According to r²SCAN+rVV10, an unsupported (011) nanosheet comprising 8 cationic layers of orthorhombic Pbcn-Hf0.5Zr0.5O2 (indexed on a 4.9 × 5.7 × 5.2 Å cell, Hf and Zr in alternate planes, with 3 H2O taken up on each face per 38 Å² cell) (remark: not checked against measurements; sensitive to the arrangement of H) has a spacing between cation layers 1 and 2 (counted from the face with the higher vacuum level) of 1.896 Å, a spacing between cation layers 2 and 3 (counted from the face with the higher vacuum level) of 1.951 Å, a spacing between cation layers 3 and 4 (counted from the face with the higher vacuum level) of 1.932 Å, a spacing between cation layers 4 and 5 (counted from the face with the higher vacuum level) of 1.919 Å, a spacing between cation layers 5 and 6 (counted from the face with the higher vacuum level) of 1.930 Å and a spacing between cation layers 6 and 7 (counted from the face with the higher vacuum level) of 1.943 Å.